First-principles data

RPBE//rev-vdW-DF2 run on cyclo[C(CH₃)(O)CHCHCHCH]* + O* → cyclo[C(CH₃)(O)CHCCHCH]* + OH* on Rh(100) (remark: not checked against measurements) finished: surface reaction energy ΔE, each adsorbate in its own cell = 0.41 eV